Calculated properties

## ordered ZnSe0.5Te0.25S0.25 (space group Pm)
DFT-HSE06 results
mixing enthalpy with respect to R3m Zn2SeTe and R3m Zn2SeS: 17.15 meV per atom